DFT results

monoclinic ordered Cs0.5Rb0.5I4 (space group Pc, No. 7) | revPBE+D3(BJ) (remark: doubtful) | mean electron effective mass 1.99 m_e
rhombohedral TiBaO3 (space group R3m, No. 160), -2.4% biaxial strain in the (0001) plane | GLLB-SC | mean electron effective mass 1.15 m_e; vs measured: unstrained TiBaO3 (phase not stated): electron mass = 10 m_e (smallest effective mass, slightly oxygen-deficient)